According to DFT (LDA), a neutral Bi-site vacancy (site 1 of 3) in a sheet of Bi3SbTe6 (20-atom host supercell) (remark: doubtful) has an E_vac − EF of 4.85 eV.
At the RPBE level, the (100) surface of TiAl2 (Cmmm) (3.9 Å film) shows an E_vac − EF of 4.08 eV.
At the DFT-PBEsol level, an ordered PtGe0.5Si0.5(001) slab (P21/c, no. 14) (7.3 Å thin film) shows an E_vac − EF of 4.86 eV.
According to DFT-r2SCAN, a GaAl2Bi3(010) slab (Imm2, no. 44) (6.7 Å thin film) has an E_vac − EF of 4.44 eV.
According to DFT (LDA), a two-dimensional structure of ordered W0.5Mo0.5Te2 (Pmn21, no. 31) (layer count 1) has an E_vac − EF of 4.71 eV.
According to PBE+D3(BJ), a two-dimensional structure of NbBiCl (P3m1, no. 156) (2 monolayers) has an E_vac − EF of 3.75 eV.
At the DFT-PBEsol level, the (001) surface of WMo (Imma) (17.8 Å film) shows an E_vac − EF of 4.79 eV.
According to DFT-r2SCAN, a ThPd2Si2(100) slab (I4/mmm, no. 139) (10.4 Å thin film) has an E_vac − EF of 4.13 eV.
According to revPBE, an ordered Hf0.5Zr0.5N(11-20) slab (P-6m2, no. 187) (9.4 Å thin film) has an E_vac − EF of 3.12 eV.
At the rev-vdW-DF2 level, a CoPt(11-20) slab (R-3m, no. 166) (9.3 Å thin film) shows an E_vac − EF of 5.01 eV.
According to RPBE, an ordered Zr0.5Ti0.5Si2(010) slab (Amm2, no. 38) (7.2 Å thin film) has an E_vac − EF of 4.23 eV.
At the PBEsol+D3(BJ) level, a CaZn3O4(010) slab (Amm2, no. 38) (3.9 Å thin film) shows an E_vac − EF of 5.57 eV.
At the DFT-PBE level, a two-dimensional structure of HfTeS2 (P21/m, no. 11) (2 monolayers) shows an E_vac − EF of 4.73 eV.
At the DFT (LDA) level, an iron monoboride(001) slab (Pnma, no. 62) (7.9 Å thin film) shows an E_vac − EF of 5.14 eV. In the lab, FeB (Pnma) shows a work function of 3.6 eV.
At the DFT-PBE level, the (100) surface of TaMn (Cmmm) (9.6 Å film) shows an E_vac − EF of 3.62 eV.
According to rVV10, a molybdenum monocarbide(10-10) slab (P63/mmc, no. 194) (10.1 Å thin film) has an E_vac − EF of 4.72 eV. Measurements on MoC (phase not stated) find a work function of 3.8 eV.